Simulation summary

ZnSiN<sub>2</sub> [I-42d, #122] / r2SCAN / electronic permittivity by r2SCAN 4.84
Na26ScNb7O32 [P1] / r2SCAN / density 3.73 g/cm³ / energy above competing phases 35 meV/atom / cohesive energy 4.89 eV/atom
Ca<sub>11</sub>CdW<sub>2</sub>O<sub>12</sub>F<sub>12</sub> [P1, #1] / r2SCAN+rVV10 / hole self-trapping energy 1.14 eV / depth of the self-trapped hole's level 2.60 eV
(11-21)-oriented CuAu<sub>6</sub>Al<sub>2</sub> surface [P-62m, #189], slab: large / r2SCAN / adsorption energy of OH by r2SCAN -0.91 eV / adsorption energy of COOH by r2SCAN -1.20 eV / adsorption energy of OH less that of COOH by r2SCAN 0.29 eV
Pb<sub>3</sub>Ir<sub>4</sub>O<sub>14</sub> [R-3m, #166], neutral oxygen monovacancy, O-rich / r2SCAN / defect formation energy -0.26 eV
TlAl<sub>3</sub>Mo<sub>3</sub>O<sub>11</sub> [P6<sub>3</sub>mc, #186] / r2SCAN / calculated band gap 1.24 eV
ZrHg2 [P4/mmm], (101) surface / r2SCAN / work function 3.60 eV
Li<sub>2</sub>CaMgAl<sub>2</sub>N<sub>4</sub> [Pc, #7] / HSE06 / calculated band gap 4.43 eV
PbLa<sub>2</sub>S<sub>4</sub> [I-42d, #122] / r2SCAN / shear modulus 29 GPa / Young's modulus 77 GPa
ZrSn<sub>3</sub>O<sub>8</sub> [Cmmm, #65] / HSE06 / calculated least direct gap 3.78 eV / calculated band gap with spin-orbit coupling 3.79 eV
La<sub>2</sub>O<sub>2</sub>(CO<sub>3</sub>) [C2/c, #15] / r2SCAN+D4 / volume 14.3 Å³/atom
(1 1 0)-oriented Ag<sub>3</sub>Pb<sub>2</sub>Ge<sub>3</sub>P<sub>6</sub> surface [I-43m, #217] / r2SCAN / surface energy 0.79 J/m2